DFT results

| crystal | case | functional | remark | quadrupole coupling C_Q of ⁶⁷Zn [MHz] |
|---|---|---|---|---|
| amorphous phase of InGaZnO4 (3 K/ps quench) | Zn atom (bonded to 4 O; 3.58 Å from the defect) at interstitial H (charge -1; as H on metal; nearest metals Zn at 1.8 Å, In at 2.0 Å, Zn at 2.1 Å, Ga at 3.1 Å and Ga at 3.4 Å) | HSE06 on r2SCAN geometries | such values missed their lab check; a learned potential made the glass; usually not the lowest form at this charge; includes a lasting rearrangement of the glass | -23.2 |